r²SCAN run on SrAg2GeS4(001) surface (space group #23) (remark: perhaps lowered by a distortion) finished: surface energy per unit area = 0.4 J/m^2
the study of a defect (r2SCAN+rVV10, against HSE06's band edges) run on Cd7ZnTe8 (space group #216), substitutional Li on the Zn site finished: ΔHf of the defect at EF = E_VBM + Eg/2 in its most favorable growth limit = 0.00 eV, E_form (lowest-energy defect site, midgap EF, growth conditions favouring the defect) = 0.00 eV